Q: What does r²SCAN+rVV10 with HSE06 band edges give for BaO(100) (Fm-3m) on top of Sr$_3$Sn$_2$O$_7$(100) (Cmcm)?
A: The VBM of the film relative to the substrate is 0.713 eV and the CBM of the film relative to the substrate is -0.190 eV.

Task: estimate the r²SCAN+rVV10 with HSE06 band edges result for La$_2$TiO$_5$(001) (Pnma) on top of Ga$_2$AsP(100) (P-4m2) [zincblende (110)].
Answer: VBM of the film relative to the substrate -2.96 eV and CBM of the film relative to the substrate 0.370 eV